DFT results

lithium silver chloride LiAgCl2 (space group C2/m), Na substitutional on Li (NaLi), 1 in 8
functional: r2SCAN meta-GGA
remark: doubtful: it includes the strain energy of another functional's geometry
ΔE_sub: -0.07 eV